{"formula": "wurtzite gallium nitride", "case": "Ga-site Ca neighboring Ga-site Mn, total magnetization (μB): 2 for q = +1, 3 for q = 0", "xc": "HSE", "remark": "such barriers missed their lab check, and real ones can be far lower", "non-radiative electron-capture barrier by Marcus theory, starting from charge state +1 [eV]": 0.99, "hole capture barrier Eb (classical, CCD, initial charge state q = 0) [eV]": 0.02, "Marcus hole-capture barrier, q = 0 [eV]": 0.01}
{"formula": "ZB gallium arsenide", "case": "Ga-site Ag, total magnetization (μB): 2 for q = 0, 1 for q = -1", "xc": "HSE", "remark": "such barriers missed their lab check, and real ones can be far lower", "non-radiative electron-capture barrier by Marcus theory, starting from charge state 0 [eV]": 2.34, "Marcus hole-capture barrier, q = -1 [eV]": 0.12}
{"formula": "beta-Si3N4", "sg": "P63/m", "case": "Al on Si's site next to Si on N's site, on the N site with 3 Si neighbours at a mean 1.73 Å, net spin 1 μB at charge +1 and 0 μB at charge 0", "xc": "HSE", "remark": "one charge is never the lowest (negative U); the pair isn't bound at some charges; such barriers missed their lab check, and real ones can be far lower", "non-radiative electron-capture barrier by Marcus theory, starting from charge state +1 [eV]": 2.34, "hole capture barrier Eb (classical, CCD, initial charge state q = 0) [eV]": 0.31, "Marcus hole-capture barrier, q = 0 [eV]": 0.14}
{"formula": "HZO", "sg": "Pc", "case": "Hf-site Sb, μ_tot(q = -2) = 1 μB, μ_tot(q = -3) = 0 μB, q = -3 in a metastable atomic configuration", "xc": "r²SCAN", "remark": "one charge is never the lowest (negative U); the same atoms are lower as another defect; the host also self-traps holes; from an extrapolated curve; such barriers missed their lab check, and real ones can be far lower", "Marcus hole-capture barrier, q = -3 [eV]": 1.83}